- amorphous SiO2 with a surface OH density of 4.1 nm⁻², C atom (in C9H24HfN3; bonded to 3 H and C; one of 3 alike) of the adsorbed product of the step O-H* + Hf(NEtMe)4 → O-Hf(NEtMe)3* + HNEtMe, adsorption density 0.69 nm⁻²: HSE06 ΔSCF on r2SCAN+rVV10 geometries (remark: not checked against measurements; one small patch, and a learned potential made the glass; the surface is metastable, as it has a lower form; the product may have lower forms) C 1s binding energy shift relative to C bonded to 3 H and one C in gas-phase Hf(NEtMe)4 0.16 eV